amorphous SiO2 with 4.1 OH/nm², band of the Si-O stretch of OH bonded to Si (mixed with the motion of the slab's own bonds; one mode per cell) at the reacting site before the step O-H* + O-Hf(OMe)3* → (O)2Hf(OMe)2* + MeOH (earlier: Hf(OMe)4 monomer binds at O-H and loses OMe as MeOH), cell area 1.5 nm²; GGA-PBEsol (remark: one small patch, and a learned potential made the glass); average interatomic distance in the bonds that stretch: 1.623 Å